Within PBEsol+SOC, gadolinium ditelluride (P4/nmm) (+2% uniaxial strain parallel to [001]) (remark: doubtful) is found to have an electronic DOS in a window of about ±0.2 eV centered on the Fermi energy of 0.942 states/eV per atom.